DFT results

With PBEsol, we obtain for CsScSe2 (space group R-3m) (remark: without LO-TO splitting) a highest zone-center phonon of 267 cm-1. Calculations on CsTiO₆Cl (space group P312, #149) ((0001) plane strained biaxially by -2.4%) with PBEsol yield a volume of 15 Å³/atom. With r2SCAN, we obtain for the calcium zirconium oxide Ca₆ZrO₈ (space group Fm3̄m, #225) an electron effective mass of 0.73 m_e. Calculations on PtIn2 (space group Fm-3m) with PET-MAD-S 1.6 (machine-learned potential) (remark: without LO-TO splitting) yield a highest zone-center phonon of 132 cm-1. Calculations on CsMg4SbBi2 (space group P4/mmm) with SevenNet-l3i5 (machine-learned potential) yield a bulk modulus of 15 GPa. Calculations on ordered Rb₂S₀.₅Se₀.₅ (space group R3̄m, #166) with LDA yield a theoretical band gap of 1.7 eV. Calculations on the Ta-Ru compound Ta₃Ru (space group Pm3̄n, #223) with r2SCAN yield a resistivity at 300 K of 23 μΩ cm. With optB88-vdW, we obtain for L1₁-ordered PtCu a volume of 14 Å³/atom. Calculations on SrCaMg₄P₂As₂ (space group Cm, #8) with PBEsol yield a hole mass (harmonic mean over directions) of 0.319 m_e, a shear modulus (Hill average) of 39.90 GPa, a Young's modulus (Hill average) of 96.40 GPa, a highest zone-centre vibration of the computed cell of 336.2 cm⁻¹, an energy of mixing from CaMg2PAs and SrMg2PAs in the P3m1 structure of 5.094 meV/atom and a Poisson's ratio (Hill average) of 0.208. Calculations on BaHgSbH (space group P4/nmm) with HSE06 yield a volume of 25 Å³/atom. Calculations on Cs₂Au₂HfSe₃S (space group P1, #1) (using the Cs₂Ag₂HfSe₃S cell parameters) with HSE06 yield a theoretical smallest direct gap of 2.283 eV. With LDA, we obtain for the Ca-Tl-Al compound Ca₂Tl₃Al (space group Cm, #8) a volume of 25 Å³/atom.